r2SCAN run on Au₃NaTe₄Ti (space group P-43m) finished: unit-cell edge length a = 6.484 Å
r2SCAN run on AlC₃Nb₄ MAX phase finished: unit-cell edge length a = 3.142 Å, lattice parameter c = 24.28 Å; vs expt.: a = 3.13, c = 24.12 Å
PBEsol run on rhombohedral KNbO3 (space group R3m), Eu substituting for K, 1 in 9 finished: unit-cell edge length a = 5.639 Å, lattice parameter c = 6.905 Å, average distance from the impurity site to the 12 nearest atoms = 2.747 Å, volumetric strain based on volume per atom = -1.282 %
r2SCAN run on Rh₄Ru (space group I4/m) finished: unit-cell edge length a = 6.004 Å, lattice parameter c = 3.791 Å, ρ_calc = 12.46 g/cm³, average nearest-neighbour interatomic distance = 2.663 Å, shortest interatomic distance = 2.659 Å
r2SCAN run on ilmenite-type ZnTiO3 (space group R-3), Co substituting for Zn, 1 in 8 finished: unit-cell edge length a = 5.080 Å, lattice parameter c = 13.88 Å, average distance from the impurity site to the 6 nearest atoms = 2.108 Å, volumetric strain based on volume per atom = -0.137 %
PBEsol run on TaVO5 (space group P4/n) finished: unit-cell edge length a = 6.801 Å, lattice parameter c = 3.973 Å, ρ_calc = 5.636 g/cm³, average nearest-neighbour interatomic distance = 1.741 Å, shortest interatomic distance = 1.706 Å
r2SCAN run on Cu₅Pd₂Rh (space group I4/mmm) finished: unit-cell edge length a = 3.847 Å, lattice parameter c = 13.76 Å
r2SCAN run on B₄HfMoNb₂ (space group C2/m) finished: unit-cell edge length a = 5.647 Å, lattice constant b = 3.262 Å, lattice parameter c = 10.83 Å, ρ_calc = 8.512 g/cm³, average nearest-neighbour interatomic distance = 2.289 Å, average bond length from Hf to its 6 closest atoms = 2.376 Å
r2SCAN run on Nb₄O₅ (space group P4₂/nmc), As_O center (site 2 of 2), substituted fraction x = 1/20 finished: unit-cell edge length a = 6.702 Å, lattice parameter c = 4.900 Å, average distance from the impurity site to the 4 nearest atoms = 2.462 Å, volumetric strain based on volume per atom = 3.015 %
r2SCAN run on AlB2N2P (space group I-4m2), Sn substituting for Al, 20% Sn finished: unit-cell edge length a = 3.155 Å, lattice parameter c = 12.37 Å, average distance from the impurity site to the 4 nearest atoms = 2.030 Å, volumetric strain based on volume per atom = 9.598 %
r2SCAN run on Ta2W2MoS10, sheet finished: unit-cell edge length a = 3.247 Å, lattice constant b = 28.13 Å, thickness between the outermost atoms = 3.161 Å
r2SCAN run on As₂Cu₂Hf (space group P-3m1) finished: unit-cell edge length a = 3.923 Å, lattice parameter c = 6.350 Å
r2SCAN run on Ge₃La₂Pd₄Si (space group P-4m2) finished: unit-cell edge length a = 4.361 Å, lattice parameter c = 10.09 Å
PBEsol run on BaAu12 (space group C2/m) finished: unit-cell edge length a = 10.94 Å, lattice constant b = 9.399 Å, lattice parameter c = 5.622 Å
r2SCAN run on GaHf₅Sb₃ (space group P6₃/mcm), Al_Ga center, substituted fraction x = 1/4 finished: unit-cell edge length a = 8.591 Å, lattice parameter c = 5.759 Å, average distance from the impurity site to the 8 nearest atoms = 2.769 Å, volumetric strain based on volume per atom = 0.145 %
r2SCAN run on Cd₃S₅Se₃Zn₅ (space group Pm), I_Se center (next to 3 Cd and 1 Zn), substituted fraction x = 1/6 finished: unit-cell edge length a = 6.988 Å, lattice constant b = 4.014 Å, lattice parameter c = 13.63 Å, average distance from the impurity site to the 4 nearest atoms = 2.926 Å, volumetric strain based on volume per atom = 3.010 %
r²SCAN+D3(BJ) run on HfTa2TiSe8 (space group Cm) finished: unit-cell edge length a = 13.85 Å, lattice constant b = 3.558 Å, lattice parameter c = 12.37 Å, ρ_calc = 7.433 g/cm³, average nearest-neighbour interatomic distance = 2.581 Å, β angle of the conventional unit cell = 116.5 deg
r2SCAN run on Al₅P₄Sb (space group I-4), Sn_P center, substituted fraction x = 1/16 finished: unit-cell edge length a = 8.901 Å, lattice parameter c = 5.674 Å, average distance from the impurity site to the 4 nearest atoms = 2.624 Å, volumetric strain based on volume per atom = 1.891 %
r2SCAN run on IrRu₄ (space group R-3m) finished: unit-cell edge length a = 2.683 Å, lattice parameter c = 32.90 Å
r2SCAN run on CaIr₂Si₂Sr (space group P4mm) finished: unit-cell edge length a = 4.096 Å, lattice parameter c = 7.886 Å
r2SCAN run on bridgmanite (magnesium metasilicate) (space group Pnma), Na_Mg center, substituted fraction x = 1/8 finished: unit-cell edge length a = 4.951 Å, lattice constant b = 6.895 Å, lattice parameter c = 4.804 Å, average distance from the impurity site to the 8 nearest atoms = 2.289 Å, volumetric strain based on volume per atom = 0.919 %
r2SCAN run on Ba₂CuIrO₆ (space group I4/m) (remark: not the ground state) finished: unit-cell edge length a = 5.553 Å, lattice parameter c = 8.618 Å
r2SCAN run on Ag₃BaIn₄ (space group P4/mmm), Al_In center, 12.5% Al doping finished: unit-cell edge length a = 4.717 Å, lattice parameter c = 9.094 Å, average distance from the impurity site to the 4 nearest atoms = 2.720 Å, volumetric strain based on volume per atom = -1.761 %
r²SCAN+rVV10 run on AsS₂Tl (space group P-1) finished: unit-cell edge length a = 5.986 Å, lattice constant b = 6.104 Å, lattice parameter c = 6.613 Å, ρ_calc = 5.482 g/cm³, average nearest-neighbour interatomic distance = 2.450 Å, average layer spacing d_avg = 5.697 Å; vs expt.: AsS2Tl (lorandite, P21/c): density 5.53 g/cm³ (specific gravity of mineral)
r²SCAN+rVV10 run on Ge₃S₂Se (space group P2₁/m), P_S center (site 2 of 2), substituted fraction x = 1/8 finished: unit-cell edge length a = 5.635 Å, lattice constant b = 3.623 Å, lattice parameter c = 12.86 Å, average distance from the impurity site to the 3 nearest atoms = 2.436 Å, volumetric strain based on volume per atom = -0.278 %
r2SCAN run on tetragonal YSi2, Mn substituting for Y, 1 in 10 finished: unit-cell edge length a = 3.938 Å, lattice parameter c = 14.73 Å, average distance from the impurity site to the 12 nearest atoms = 3.046 Å, volumetric strain based on volume per atom = -0.697 %
r²SCAN+rVV10 run on PbSnS2 (space group R3m) finished: unit-cell edge length a = 4.025 Å, lattice parameter c = 22.37 Å
r2SCAN run on InN₂Sc₃ (space group P6₃/mmc), P_N center, 6.25% P doping finished: unit-cell edge length a = 3.268 Å, lattice parameter c = 20.12 Å, average distance from the impurity site to the 6 nearest atoms = 2.416 Å, volumetric strain based on volume per atom = 2.367 %
r²SCAN+D3(BJ) run on Cl₂Mg₂Te (space group R-3m), Bi_Te center, substituted fraction x = 1/7 finished: unit-cell edge length a = 3.890 Å, lattice parameter c = 27.49 Å, average distance from the impurity site to the 6 nearest atoms = 2.899 Å, volumetric strain based on volume per atom = 0.049 %
r2SCAN run on Al₃NbTi₂ (space group Cmmm), Zn_Al center (next to 4 Al, 2 Nb and 6 Ti), substituted fraction x = 1/18 finished: unit-cell edge length a = 3.974 Å, lattice constant b = 11.96 Å, lattice parameter c = 4.079 Å, average distance from the impurity site to the 12 nearest atoms = 2.831 Å, volumetric strain based on volume per atom = -0.271 %
r²SCAN+D3(BJ) run on MoNbS₂Se₂ (space group Pm) finished: unit-cell edge length a = 5.741 Å, lattice constant b = 3.312 Å, lattice parameter c = 12.62 Å
r²SCAN+D3(BJ) run on I₆SnSr₂ (space group R-3m), In_Sn center, substituted fraction x = 1/4 finished: unit-cell edge length a = 4.666 Å, lattice parameter c = 63.18 Å, average distance from the impurity site to the 6 nearest atoms = 3.170 Å, volumetric strain based on volume per atom = -0.365 %